Simulation summary

Sc3Zr3CoIn2 (space group P-62m); GGA-PBEsol; modulus of rigidity: 41 GPa; elastic modulus (E): 106 GPa
SrFe₂OS₂ (space group Pmmn), (031) facet; r²SCAN; surface energy σ: 0.66 J m-2
BaCaTl₆ (space group P4/mmm), (100) facet; r²SCAN; surface energy σ: 0.38 J m-2
NiCu₃Ga₄Al₄ (space group P4̄3m); r²SCAN; bandwidth of hyperbolic dispersion: 0.00 eV; CIELAB chroma C*_ab: 28; color coordinate L*: 69; red–green coordinate a*: 20; CIELAB b*: -19; minimum plasma energy over polarizations: 8.02 eV
In₃Al₂BiSb₄ (space group R3m), wavelength: 980, thickness: 1000, diameter: 20, bias: 1, gap: HSE06, bands: hse06; a photodiode's simulation (drift-diffusion, with HSE06's gap and carriers and r2SCAN's spectrum); photodiode cut-off frequency: 44.62 GHz; quantum efficiency at a wavelength of 980 nm: 94 %; efficiency-bandwidth product: 41.74 GHz; saturation current density J_sat: 3675.4 A/cm²
Zn₃InPS₃ (space group R3m), temperature: 300; r2SCAN+rVV10; largest eigenvalue of κ_lat (r2SCAN, phonon BTE, T = 300 K): 18.74 W/(m·K); isotopically pure average lattice thermal conductivity at 300 K (r2SCAN, BTE): 18.56 W/(m·K); Γ_4ph/Γ_total of heat-carrying phonons at 300 K (r2SCAN, BTE): 14.0 %; cutoff MFP giving half of the total lattice thermal conductivity at 300 K by the BTE with the r2SCAN meta-GGA: 295.9 nm; r2SCAN phonon thermal conductivity in the a direction at 300 K from Boltzmann transport theory: 17.74 W/(m·K); phonon thermal conductivity along b at 300 K from r²SCAN Boltzmann transport calculations: 17.74 W/(m·K)
Zn₄Al₄Sb₃AsTe₄ (space group Pm); r2SCAN+rVV10; V/N: 27.8 A^3/atom
Zr3Nb2Sn3 (space group P63/mcm); r²SCAN; enthalpy of formation: -0.51 eV per atom
Ta₂Ni₂InGa (space group P4̄m2), temperature: 300; HSE; phonon thermal conductivity along c at 300 K from Boltzmann transport calculations with the HSE06 hybrid functional: 12.16 W/(m·K)
La2HfO5 (space group Pnma); r²SCAN; ρ_calc: 6.79 g/cm³; energy above the lowest-energy combination of other phases: 30 meV atom⁻¹; cohesion energy: 7.32 eV per atom
ScSbO₄ (space group Pmmm); r²SCAN; enthalpy of formation: -2.39 eV per atom
tellurium disulfide (space group R3̄m); r2SCAN+rVV10; ρ_calc: 4.25 g/cm³; energy above the lowest-energy combination of other phases: 89 meV atom⁻¹; cohesion energy: 2.80 eV per atom
TiPt₅Hg₂ (space group P4/mmm); r²SCAN; V/N: 16.4 A^3/atom
Be₇SiN₆ (space group Cm), temperature: 300; Boltzmann equation in PET-MAD, on a structure that the potential relaxed and DFT didn't; off-diagonal fraction κ_OD/κ_L at 300 K (phonon Boltzmann transport, MLFF): 2.89 %; relative contribution of four-phonon processes to the scattering of heat-carrying modes at 300 K, from the Boltzmann transport equation with a machine-learned potential: 5.9 %; phonon mean free path at 50% cumulative lattice thermal conductivity at 300 K (BTE, machine-learning potential): 43.6 nm; lattice thermal conductivity along the a axis at 300 K from the Boltzmann transport equation with a machine learning interatomic potential: 21.69 W/(m·K); b-axis lattice thermal conductivity at 300 K (machine-learned interatomic potential, phonon BTE): 23.81 W/(m·K); lattice thermal conductivity along [001] at 300 K obtained by solving the BTE with MLIP force constants: 18.04 W/(m·K)
Ba₄SrTiNb₂O₁₂ (space group R3̄m); HSE; calculated minimum direct band gap: 3.92 eV
YPdGa₅Ge (space group P4mm), element: Y; a learned potential, harmonic, on a structure that the potential relaxed and DFT didn't; wavenumber of the lowest-lying q = 0 optical phonon computed with an ML potential (negative for an unstable mode): -25 1/cm; ML-potential frequency of the top Gamma-point phonon excluding the LO shift: 282 1/cm; minimum phonon frequency over cell-doubling q-points with a machine-learned interatomic potential (negative values denote imaginary frequencies): -14 1/cm; frequency of the most unstable phonon mode with a machine-learned interatomic potential (negative, or 0 if all modes are stable): -25 1/cm; phonon ω_max (MLIP): 287 1/cm
cadmium metatantalate (space group Pnma); r²SCAN; bulk modulus B: 136 GPa
CuBe2BS4 (space group Pmc21); r²SCAN; net magnetic moment μ: 0.00 μB/atom
Cu₃Hg₂Ga₃Ge₄Te₁₆ (space group P4̄); r²SCAN; largest eigenvalue of κ_lat (r2SCAN, phonon BTE, T = 300 K): 1.43 W/(m·K)
K₃Tc₄O₁₂ (space group P4/mmm); r2SCAN+rVV10; modulus of rigidity: 122 GPa; elastic modulus (E): 307 GPa
BaAu2O4 (space group I41/a); r2SCANh; ε_∞: 5.44; min. optical phonon freq. (Γ point): 90 1/cm; highest phonon frequency at Γ with the non-analytical term correction: 696 1/cm
Cs₃CuO₃ (space group P2₁/c); r2SCAN+U; V/N: 22.9 A^3/atom
MnTiO4 (space group Cmmm), wavelength: 193; HSE06 with independent particles; HSE06 absorption coefficient at 193 nm: 106.72 per μm; electronic dielectric constant ε_∞ (HSE06, IPA): 6.28
Ba3Sr2Co2N4 (space group Pccn), temperature: 300; Boltzmann equation in PET-OMat, on a structure that the potential relaxed and DFT didn't; direction-averaged lattice thermal conductivity at 300 K from the phonon BTE with a machine-learning interatomic potential: 1.19 W/(m·K); lattice thermal conductivity along the most conductive direction at 300 K from the Boltzmann transport equation with a machine-learned potential: 1.30 W/(m·K); κ_L along the lowest-κ direction at 300 K (MLIP, BTE): 1.12 W/(m·K); max-to-min anisotropy ratio of the phonon thermal conductivity at 300 K from BTE calculations with a machine-learned force field: 1.15; isotropic average of κ_l at 300 K in the absence of isotopic disorder (MLFF-based Boltzmann transport calculation): 1.19 W/(m·K); average fractional linewidth Γ/ω at T = 300 K from the phonon BTE with an ML potential: 4.64 %